Computed values

| crystal | space group | system | method | remark | result |
|---|---|---|---|---|---|
| BaCuIrNi | R3m | biaxial ε_∥ = +1.6%, (0001) plane | PBEsol | without LO-TO splitting | highest optical phonon frequency at Γ 226 1/cm |
| AgBa2Cd2CuS5 | Cm | - | r²SCAN+D4 | - | electron band mass 0.27 m₀ |
| D019 GeMn3 | - | biaxial ε_∥ = +2.4%, (0001) plane | HISS | without LO-TO splitting | highest optical phonon frequency at Γ 229 1/cm |
| Rb2ZrCl6 | R-3 | - | HISS+SOC | - | computed band gap 5.60 eV |
| CPbSiSn | P3m1 | - | LAK | doubtful: it includes the strain energy of another functional's geometry | enthalpy of formation 0.75 eV per atom |
| InO2P | R-3m | - | HSE06 | - | incompressibility 142 GPa |
| WTaS2Se2 | P-6m2 | - | MS-PBEl | - | density of electronic states g(E) within roughly 0.2 eV on either side of the Fermi level 0.417 states/eV per atom |
| Cr2Pt6VW3 | C2/m | - | PBEsol | - | density of electronic states g(E) within roughly 0.4 eV on either side of the Fermi level 0.827 states/eV per atom; spin polarization ratio near the Fermi energy 18.31 %; arithmetic mean of the Voigt and Reuss shear moduli 155.4 GPa; aggregate Young's modulus Y (VRH) 392.3 GPa; max. Γ phonon freq. (computed cell) 254.5 1/cm; largest local magnetic moment (spin contribution) 1.844 μ_B |